First-principles data

According to r²SCAN, orthorhombic CdSiAsP (#24) has an ε_s of 13.
At the r²SCAN level, trigonal MgCa2O3 (#164) shows an ε_s of 14.